Calculated properties

According to r²SCAN, thallium(I) hexafluoroarsenate (TlAsF6) (R-3) has an ε∞ (r2SCAN) of 2.45.